Relaxed structures from a DFT study of these cases:
- bulk wurtzite AlN; stress-free
- bulk fluorite-type NiSi2; stress-free
- a shorted capacitor of wurtzite AlN (0001) between Ni-ended NiSi2(001) electrodes; 8 cation planes thick, fluorite-type NiSi2 strained to fit the film, abrupt single-domain model

They can include metastable forms, forms that only their symmetry keeps from distorting, and reference structures, such as a clean host or a free molecule. Many lattices were held, and may come from another functional. Learned potentials proposed many of the starting structures, and made any amorphous part.

A periodic stack of film and electrode (72 Al, 71 N, 20 Ni and 30 Si atoms), relaxed in r2SCAN+rVV10 with its third lattice vector free:
193
Lattice="0 5.3705 0 -13.953 2.6853 0 -4.5228 1.8563 29.053" pbc="T T T"
Al -10.769 2.672 0.02
Al -4.564 2.689 0.013
Al -2.982 5.342 0.041
Al -13.922 2.699 0.08
Al -6.162 5.392 0.086
N -10.803 2.693 1.922
N -7.688 2.694 1.888
N -4.598 2.676 1.914
N -1.49 2.695 1.891
N -12.355 5.366 1.892
N -9.244 5.387 1.87
N -3.039 5.373 1.945
N -6.133 5.365 1.954
N -13.885 8.049 1.953
Al -9.241 3.6 2.448
Al -1.489 0.909 2.489
Al -12.337 3.587 2.501
Al -6.148 3.568 2.499
Al -3.039 3.576 2.486
Al -13.897 6.255 2.497
Al -10.792 6.265 2.459
Al -7.708 6.275 2.468
Al -4.585 6.265 2.512
N -1.49 0.901 4.398
N -12.343 3.587 4.398
N -9.241 3.587 4.368
N -6.143 3.578 4.398
N -3.043 3.577 4.396
N -13.895 6.263 4.399
N -10.797 6.266 4.374
N -7.697 6.271 4.38
N -4.592 6.269 4.409
Al -10.787 2.687 4.946
Al -9.247 5.372 4.948
Al -7.701 2.688 4.956
Al -4.594 2.687 4.976
Al -1.492 2.687 4.974
Al -12.339 5.375 4.966
Al -6.151 5.373 4.959
Al -3.04 5.37 4.965
Al -13.892 8.058 4.963
N -10.79 2.685 6.857
N -7.697 2.687 6.862
N -4.594 2.688 6.879
N -1.491 2.687 6.879
N -12.34 5.374 6.868
N -9.245 5.372 6.858
N -6.147 5.373 6.868
N -3.042 5.371 6.873
N -13.892 8.057 6.87
Al -1.49 0.894 7.44
Al -12.337 3.582 7.435
Al -9.246 3.584 7.437
Al -6.151 3.583 7.438
Al -3.042 3.583 7.444
Al -13.888 6.266 7.44
Al -10.79 6.269 7.438
Al -7.699 6.269 7.436
Al -4.596 6.265 7.438
N -1.489 0.894 9.349
N -12.337 3.584 9.342
N -9.244 3.586 9.345
N -6.151 3.581 9.344
N -13.886 6.265 9.345
N -10.79 6.27 9.346
N -7.698 6.271 9.343
N -4.595 6.265 9.349
N -3.042 3.582 9.353
Al -10.789 2.687 9.925
Al -7.701 2.687 9.927
Al -4.602 2.688 9.908
Al -15.436 5.373 9.906
Al -12.334 5.371 9.924
Al -9.243 5.373 9.927
Al -6.154 5.371 9.913
Al -3.043 5.374 9.914
Al -13.882 8.056 9.909
N -10.789 2.686 11.832
N -7.7 2.688 11.837
N -4.601 2.691 11.815
N -15.435 5.375 11.811
N -12.331 5.372 11.834
N -9.24 5.372 11.834
N -6.152 5.373 11.815
N -3.042 5.376 11.834
N -13.882 8.058 11.81
Al -15.422 3.586 12.36
Al -12.337 3.578 12.408
Al -9.25 3.587 12.425
Al -6.153 3.589 12.403
Al -3.041 3.568 12.357
Al -13.881 6.273 12.394
Al -10.78 6.272 12.422
Al -7.695 6.267 12.417
Al -4.614 6.272 12.366
N -15.435 3.581 14.273
N -12.354 3.576 14.308
N -9.258 3.594 14.335
N -6.142 3.591 14.301
N -3.038 3.573 14.275
N -13.89 6.271 14.29
N -10.769 6.279 14.332
N -7.675 6.268 14.318
N -4.596 6.268 14.281
Al -3.039 5.375 14.649
Al -10.811 2.698 14.926
Al -7.696 2.694 14.889
Al -4.598 2.684 14.871
Al -15.431 5.366 14.865
Al -12.332 5.374 14.868
Al -9.215 5.383 14.93
Al -6.132 5.372 14.926
Al -13.9 8.051 14.908
N -4.565 2.699 16.726
N -15.459 5.371 16.723
N -12.325 5.386 16.742
N -10.838 2.712 16.848
N -7.702 2.717 16.769
N -6.097 5.387 16.817
N -13.944 8.058 16.798
N -9.19 5.397 16.854
Al -9.241 3.56 17.414
Al -6.125 3.597 17.419
Al -3.032 3.562 17.361
Al -12.472 3.661 17.442
Al -10.792 6.234 17.38
Al -13.886 6.269 17.395
Al -7.566 6.36 17.47
Al -15.336 3.694 17.615
Al -4.726 6.411 17.639
Ni -3.069 5.252 18.88
Ni -11.168 7.852 19.029
Ni -8.848 5.216 19.081
Ni -5.937 2.435 19.436
Ni -14.157 5.106 19.397
Si -15.677 6.574 20.138
Si -12.701 6.588 20.143
Si -12.633 3.741 20.176
Si -15.725 3.814 20.25
Si -4.438 3.917 20.166
Si -10.016 3.841 20.339
Si -7.375 3.916 20.251
Si -7.436 6.461 20.293
Si -4.377 6.489 20.282
Si -10.049 6.533 20.403
Ni -14.198 7.89 21.469
Ni -11.451 5.181 21.607
Ni -5.885 5.238 21.563
Ni -17.032 5.263 21.554
Ni -8.677 2.521 21.684
Si -15.554 6.526 22.834
Si -12.883 3.828 22.887
Si -15.624 3.886 22.869
Si -7.239 3.859 22.928
Si -4.477 3.9 22.872
Si -12.859 6.522 22.85
Si -10.119 3.839 22.956
Si -4.464 6.587 22.986
Si -10.043 6.534 23.063
Si -7.257 6.545 23.068
Ni -14.181 5.175 24.146
Ni -16.951 7.869 24.069
Ni -5.842 2.602 24.182
Ni -8.655 5.099 24.186
Ni -11.591 7.875 24.166
Si -15.582 6.599 25.35
Si -4.318 3.842 25.423
Si -10.164 3.91 25.417
Si -12.583 6.266 25.482
Si -7.387 3.669 25.56
Si -13.48 8.822 25.577
Ni -15.64 8.491 26.499
Ni -5.642 2.477 26.635
Ni -14.247 5.302 26.62
Ni -8.135 5.633 26.581
Ni -11.605 7.94 26.618
Si -4.45 5.844 26.693
Si -16.854 5.045 26.774
Si -10.483 5.781 26.768
Si -9.069 7.711 26.807
N -9.079 2.732 28.545
N -16.886 5.431 28.514
N -13.793 5.443 28.516
N -10.671 5.443 28.505
N -7.585 5.449 28.508
N -4.467 5.451 28.465
N -15.336 8.146 28.487
N -12.167 8.122 28.511
N -5.994 2.737 28.562
Al -12.259 4.533 29.01
Al -6.048 4.528 28.999
Al -16.845 7.244 29.034
Al -13.767 7.248 28.955
